We ran PBE0-D3(BJ) on the gas-phase reaction SiH2(NMe2)2 → Si(NMe2)2 + H2 and found that its reaction enthalpy at 298 K is 141.2 kJ/mol and its ΔrS(298 K, 1 bar) is 112 J/(mol K).

When Ti-alloyed polar Pca2₁ Hf₀.₅Zr₀.₅O₂ with Ti on 9.38% of cation sites (zero stress, one Zr₁₅Hf₁₄Ti₃O₆₄ SQS supercell, coherent switching, oxygen moving across the cation planes, Pbcm pathway) is calculated with r2SCAN (remark: not checked against measurements), the ferroelectric switching barrier is 145.8 meV per formula unit, the E_reversed − E_initial (dopants fixed in place) is 1.4 meV per formula unit and the half of the polarisation reversal 2P_s along the c-axis is 74.9 μC cm⁻².

We ran r2SCAN on the 10 O atoms (those within 4 Å of the defect) at an O vacancy (charge +2; the missing O was bonded to 1 In, 1 Ga and 2 Zn; nearest metals Ga at 1.9 Å, In at 2.1 Å, Zn at 2.5 Å, Zn at 2.5 Å and In at 3.7 Å) in a-InGaZnO₄ obtained at a quenching rate of 3 K ps⁻¹ (remark: not checked against measurements; a learned potential made the glass; without the cell's charged background, about 0.2 eV higher per unit of positive charge) and found that its site-averaged initial-state O 1s CLBE shift relative to the same sites without the defect is 0.23 eV.

We ran RPBE-D3//r2SCAN+rVV10 on SiCl4 adsorbed on bare bixbyite Y2O3(111) (coverage 0.52 per nm², intact) (remark: not checked against measurements; at best metastable, as a reacted form is lower in r2SCAN+rVV10) and found that its energy of adsorption, negative when adsorption is favorable is -0.56 eV.

We ran rev-vdW-DF2 on C₂H₆/CoSi₂(110) with mixed Co/Si termination (remark: this method missed its lab check) and found that its Ead (negative = bound) is -0.26 eV and its formation energy with CH₄(g) and H₂(g) as reference states is 0.46 eV.

When the reaction O-[C3H9Si]* + MoO2Br2 → O-MoO2Br* + [C3H9Si]Br at a full inhibitor layer of (dimethylamino)trimethylsilane (bound by SiMe3(NMe2) + H* → SiC3H9* + C2H7N; 2.8 per nm²), less one molecule per cell, on a-SiO₂ slab with 4.1 surface OH per nm² (slab cell with a surface area of 1.45 nm²) is calculated with r2SCAN+rVV10 (remark: one patch of a glass that a learned potential made; the slab has a lower form), the Si–Br distance between the reacting atoms in the transition state is 2.70 Å, the Mo–O distance between the reacting atoms in the transition state is 2.10 Å, the Si–O distance between the reacting atoms in the transition state is 2.19 Å and the Mo–Br distance between the reacting atoms in the transition state is 2.62 Å.

We ran r2SCAN with semicore states on an O atom (bonded to 1 In and 2 Ga at 1.83 to 2.17 Å) in amorphous In-Ga-Zn oxide (In:Ga:Zn = 2:2:1) (defect-free, quenched sample 8) (remark: such values missed their lab check; a learned potential made the glass) and found that its electric quadrupole coupling constant C_Q of the O-17 nucleus is 5.28 MHz.

We ran HSE06 on the Cuᵢ–Zn_Si complex in diamond cubic silicon (charge +1, spin 1, about C3v symmetry, nucleus: Si with 1 Zn at 2.27 Å and 3 Si at 2.33 Å, 4.11 Å from the atom with the most spin) (remark: the ground state is unsure; probably depends on the cell's size; the isotropic part lacks core polarization) and found that its smallest-magnitude principal value of the ²⁹Si hyperfine tensor is 5.45 MHz, its middle principal silicon-29 HFC value by magnitude is 5.45 MHz and its silicon-29 hyperfine interaction along the principal axis of strongest coupling is 8.21 MHz.

When the gas-phase reaction Sn(tBu)4 → Sn(tBu)3 + tBu is calculated with ωB97M-V//PBE0-D3(BJ), the bond dissociation enthalpy, ΔH_298 is 245.3 kJ/mol, the reaction Gibbs energy, ΔrG, at T = 298 K and p = 1 bar is 175 kJ/mol, the reaction Gibbs energy, ΔrG, at T = 500 K and p = 1 bar is 128 kJ/mol and the reaction Gibbs energy, ΔrG, at T = 700 K and p = 1 bar is 83 kJ/mol.

We ran harmonic transition-state theory on optB88-vdW//rev-vdW-DF2 on the elementary step C₂H₄* → CH₂CH* + H* on CH₃C-covered Ir(111) with 3.9 preadsorbed CH₃C per nm² (lateral cell area: 1.03 nm²) (remark: the same calculation in rev-vdW-DF2 missed its lab check on clean surfaces' barriers; any barrier to entering the layer is left out) and found that its log₁₀ of the reaction probability per gas-surface collision at 300 °C, without blocking by the layer is -0.1.

We ran r2SCAN on HSE06 geometries on a vacancy of C next to a vacancy of Si in 4H-SiC (P63mc) (4H polytype, charge 0, spin 1, on the hexagonal site of Si and the quasi-cubic site of C, about Cs symmetry, nucleus: Si with 4 C at 1.83 to 1.90 Å, 1.83 Å from the atom with the most spin) (remark: the ground state is unsure) and found that its spin-up minus spin-down electron count in the atom's Voronoi cell is 0.012 electrons.

We ran r2SCAN on Al on Si's site in a stack of amorphous SiO₂ between TaN(001) electrodes with 4.0 more O per nm² (in the a-SiO₂ dielectric, 9.5 Å from the terminating plane of the electrode at interface 1, first shell of 4 O, density per area 8.0×10¹³ cm⁻²) (remark: one site in one model; includes another atom's leaving its site) and found that its defect charge state q at the Fermi level of the electrode is -1 e, its number of electrons donated to the metal gate by the defect, Bader partitioning is -0.45, its Bader charge of the Al atom is 2.62 e and its shortest bond length of the Al atom, to O is 1.74 Å.

When the etch reaction TiO2(s) + 4 HCOOH(g) → Ti(HCOO)4(g) + 2 H2O(g) of crystalline TiO₂ (I41/amd) is calculated with HSE06-D3(BJ)//r2SCAN+rVV10 (remark: only r2SCAN+rVV10 has a lab check's verdict), the energy of the overall reaction per atom removed is 1.36 eV.

We ran r2SCAN on an isolated 1.75 nm thick (100) slab of tungsten (W) (Im3̄m, no. 229) (11 atomic layers thick, [011] transport direction, T = 300 K) (remark: not checked against measurements) and found that its ballistic Landauer conductance per width is 15.1 G₀/nm, its ballistic conductance per unit cross-sectional area is 0.670 ×10¹⁵ S/m², its ballistic conductance per unit area relative to bulk is 0.847 and its conductivity relative to bulk at the same constant relaxation time is 0.386.

We ran ωB97M-V//ωB97X-D3(BJ) on the vapor-phase elimination of atomic Cl from RhCl(PF₃)₂ to give Rh(PF₃)₂ (remark: not checked against measurements) and found that its bond dissociation energy at 0 K is 3.64 eV.

When the gas-phase reaction ZnMe(GeH3) → ZnMe + GeH3 is calculated with PBE0-D3(BJ), the bond dissociation enthalpy, ΔH_298 is 275.0 kJ/mol and the ΔrS(298 K, 1 bar) is 145 J/(mol K).